Formula & Space group & Functional & Atomic volume [A^3/atom] \\
\hline
Pd4Pt2Ge3 & Amm2 & r2SCAN & 15 \\